Compound & Space group & Functional & ρ(300 K) [μΩ cm] & experiment \\
\hline
trigonal Fe₂Si & P3̄m1, trigonal & DFT (PBEsol) & 25.0 & - \\
Hf5Si3 & P63/mcm & DFT (r2SCAN) & 37.0 & - \\
TaW3 & P2/m & PBEsol + spin-orbit coupling & 4.6 & - \\
hexagonal NiMoP & P6̄2m, hexagonal & DFT (r2SCAN) & 95.0 & - \\
monoclinic Zr₂Hf₂C₃ & C2/m, monoclinic & DFT (r2SCAN) & 24.0 & - \\
GdNi2B2C & I4/mmm & DFT (PBEsol) & 23.0 & - \\
gamma-Nb4N3 & I4/mmm & DFT (r2SCAN) & 36.0 & NbN0.75 (alloy): resistivity = 109 μΩ cm (300 K) \\
Rh7Zn5B3 & Pmma & DFT (PBEsol) & 15.0 & - \\
YB & Cmcm & DFT (r2SCAN) & 22.0 & - \\
tetragonal Sn₂Sr₂AsP & P4mm, tetragonal & DFT (r2SCAN) & 53.0 & - \\
orthorhombic Al₂Ca₃Si₂ & Immm, orthorhombic & DFT (r2SCAN) & 42.0 & - \\
tetragonal WGe₂ & I4/mmm, tetragonal & PBEsol + spin-orbit coupling & 35.0 & - \\
Mg2Cu3Si & P63/mmc & DFT (r2SCAN) & 7.1 & - \\
tetragonal Al₂BaGe₂ & I4/mmm, tetragonal & DFT (r2SCAN) & 85.0 & - \\
L12 Pt₃Ti & - & DFT (r2SCAN) & 14.0 & - \\
hexagonal CoMnSi & P6̄2m, hexagonal & DFT (PBEsol) & 55.0 & - \\